First-principles data

Within r²SCAN molecular dynamics, the recoil ejection of OH from the surface of SiO<sub>2</sub> (α-cristobalite) (101) having 4.9 F per nm², with HF added at 0.6 per nm² (8.219 eV of recoil energy imparted along the outward normal to the entire OH moiety, attached via 1 O–Si bond with its O lying 0.61 Å beneath the topmost atom, 1.63 nm² simulation cell, 0 K, single run) is found to have a height gain of the OH after 95.81 fs of 3.51 Å and a height gain of the OH after 122.81 fs of 4.02 Å.